Task: estimate the HISS result for Sb2AsTe (C2/m).
Answer: calculated E_gap 0.0 eV

Q: What does DSH give for LaClAt2 (R3m)?
A: The calculated E_gap is 3.4 eV.

Q: What does DFT-HSE06 give for C7H10O5 (P1)?
A: The calculated E_gap is 6.6 eV.

Q: What does DFT-r2SCAN give for Hg2Cd3S4Se (I-4m2) (on the lattice of Hg2Mg3S4Se)?
A: The calculated E_gap is 0.8 eV.